DFT results

Within r2SCAN, a complex of a hydrogen interstitial defect and substitutional aluminum on the zinc site in sphalerite ZnTe (charge 0, C3v symmetry, local vibrational mode: the highest of 3, mainly a stretch of Al-H) (remark: the neighbours' giving way would lower it by roughly 1%) is found to have a 1D anharmonic fundamental frequency along this mode of 1732 cm⁻¹, a first-overtone band position including anharmonicity of 3407 cm⁻¹, an anharmonic fundamental wavenumber with deuterium substituted for hydrogen of 1255 cm⁻¹, an anharmonicity-corrected H/D isotopic wavenumber ratio of 1.380 and a relative frequency shift due to anharmonicity Δν_anh/ν_harm of -3.3 %.
A vacancy of Be next to interstitial H in wurtzite BeO (P63mc) (charge 0, C1 symmetry, local vibrational mode: the only one, mainly a stretch of O-H) was studied in r2SCAN (remark: a nearby empty level may soften the modes too much; the neighbours' giving way would lower it by roughly 1%), where its 1D anharmonic fundamental frequency along this mode equals 3142 cm⁻¹, its first-overtone band position including anharmonicity equals 6040 cm⁻¹, its anharmonic fundamental wavenumber with deuterium substituted for hydrogen equals 2333 cm⁻¹, its anharmonicity-corrected H/D isotopic wavenumber ratio equals 1.347 and its relative frequency shift due to anharmonicity Δν_anh/ν_harm equals -6.6 %.
Interstitial C next to interstitial H in C (Fd-3m) (charge 0, Cs symmetry, local vibrational mode: the highest of 7, mainly a stretch of C-H) was studied in r2SCAN, where its 1D anharmonic fundamental frequency along this mode equals 3691 cm⁻¹, its first-overtone band position including anharmonicity equals 7279 cm⁻¹, its anharmonic fundamental wavenumber with deuterium substituted for hydrogen equals 2714 cm⁻¹, its anharmonicity-corrected H/D isotopic wavenumber ratio equals 1.360 and its relative frequency shift due to anharmonicity Δν_anh/ν_harm equals -2.7 %.